DFT-r2SCAN run on B atom replacing Si at the coincident-lattice interface between tetragonal MoSi2(110) and the (0001) face of Ti, substituting for Si 0.5 Å from the interface plane, one solute atom per 0.71 nm², matched at 4:9 surface cells, rotated by 0.1°, Ti strained by 2.8% and 2.5% (remark: not checked against measurements; an idealized interface, with no sites tried inside the Ti; a lower structure may exist; a lower, rearranged form isn't counted) finished: segregation energy relative to a substitutional site in bulk MoSi2 (negative = favorable segregation) = -0.32 eV
r2SCAN molecular dynamics run on bare Ge(100), with buckled dimers (p(2×2)), one impact of a neutral 50 eV Ar atom, incident along the normal, aimed at a point 0.1 Å from the highest Ge atom, on a line that passes 0.10 Å from Ge at the top and 1.87 Å from Ge 1.6 Å below the top, slab at 0 K, depths below the host's highest atom, negative above it (remark: one trajectory, not a mean) finished: ΔPE at 0.8 fs = 0.01 eV, ΔPE at 5 fs = 0.13 eV, ΔPE at 9.2 fs = 0.94 eV, ΔPE at 13.5 fs = 4.52 eV, ΔPE at 18.2 fs = 25.12 eV, ΔPE at 20.3 fs = 31.29 eV
DFT-r2SCAN run on ordered In0.5Al0.5P in P-4m2, #115, Fe-for-Al substitution finished: unpaired electron number in the q = 0 state = 5, unpaired electron number in the q = -1 state = 4, unpaired electron number in the q = -2 state = 3, Fe site-projected magnetic moment inside the PAW augmentation sphere, defect charge 0 = 3.59 Bohr magnetons, Fe site-projected magnetic moment inside the PAW augmentation sphere, defect charge -1 = 3.24 Bohr magnetons, Fe site-projected magnetic moment inside the PAW augmentation sphere, defect charge -2 = 2.63 Bohr magnetons
DFT-r2SCAN run on amorphous Ga-Zn oxide (Ga:Zn = 5:1), O atom (neighbours Ga at 1.82 Å (which has 4 O), Zn at 1.95 Å (4 O), Ga at 2.01 Å (4 O); 2.88 Å from the defect) at an O vacancy (charge 0; the missing O was bonded to 3 Ga; nearest metals Ga at 1.5 Å, Ga at 1.5 Å, Ga at 2.0 Å, Ga at 3.2 Å and Zn at 3.3 Å) (remark: not checked against measurements; a learned potential made the glass; with the core hole its sign may differ) finished: O 1s binding energy shift without final-state effects, relative to the O average in the defect-free film = -0.52 eV, ΔEB(O 1s, initial state) with respect to the same site in the defect-free cell = -0.96 eV
binary-encounter-Bethe (BEB) theory on G0W0 levels//ωB97X-D3(BJ) run on gaseous GaMeI2, name: diiodo(methyl)gallium (remark: not checked against measurements) finished: total electron impact ionisation cross-section at 10 eV = 0.140 Å², total electron impact ionisation cross-section at 12 eV = 1.85 Å², total electron impact ionisation cross-section at 15 eV = 4.78 Å², total electron impact ionisation cross-section at 20 eV = 9.04 Å², total electron impact ionisation cross-section at 30 eV = 14.0 Å², total electron impact ionisation cross-section at 50 eV = 17.0 Å²
PW6B95-D3(BJ) on a saddle from the learned potential OrbMol-v2 run on the gas-phase protolysis Ti(N(CH3)2)3Cp + HCl → Ti(N(CH3)2)3Cl + CpH (remark: not checked against measurements; DFT didn't confirm this saddle) finished: electronic energy of the singlet transition state relative to the separated reactants = 93.2 kJ/mol
r2SCAN on r2SCAN+rVV10 geometries run on amorphous Al2O3 with 7.2 OH per nm², C atom (bonded to 2 H, N and C; one of 8 alike) of intact adsorbed Hf(NEt2)4, coverage 0.45 per nm² (remark: one small patch, and a learned potential made the glass; the surface is metastable, as it has a lower form; at best metastable, as a reacted form is lower) finished: Bader charge on C in the ground state = 0.54 e, Bader charge on core-ionised C, counting the hole's positive charge = -0.72 e, Bader electrons gained by the adsorbate upon core-hole creation (overestimates the charge transfer) = 0.07, max–min spread in initial-state C 1s chemical shifts among like atoms = 0.51 eV
RPBE on r2SCAN+rVV10 geometries run on tetragonal P4mm PbZr0.5Ti0.5O3(001) ferroelectric capacitor with Pt(001) electrodes under short-circuit boundary conditions, 16 cation planes thick, ending in (Zr,Ti)O2 below and PbO above, ordered alloy, fcc Pt strained to fit the film, abrupt single-domain model (remark: not checked against measurements; such voltages were far off in lab checks, mostly with the wrong sign) finished: built-in bias Vbi (TE minus BE electron barrier, D = 0) = 0.43 V